TlIO₃ (R3m) by mBJ → calculated band-gap energy 3.73 eV
La7In (Fm-3m), +4.5% uniaxial strain along [110], other dimensions held by HSE06 → calculated band-gap energy 0.00 eV
BaScLiSSe₂ (Cmcm) by HSE06 → calculated band-gap energy 2.08 eV
GaAl₂P₂Sb (I4̄m2), -3.6% uniaxial strain along [001] by DD-RSH-CAM → calculated band-gap energy 1.55 eV